Simulation summary

The (O_{N} + Sc_{Al}) complex in wurtzite AlN (P63mc, No. 186) (charge 0, spin 1/2, about C1 symmetry, nucleus: Al with 4 N at 1.87 to 1.90 Å, 5.31 Å from the atom with the most spin) was studied in DD-PBE0 on HSE06 geometries, where its quadrupole coupling eQVzz/h of ²⁷Al equals 2.14 MHz and its net spin on the atom (in its Voronoi cell) equals 0.010 electrons.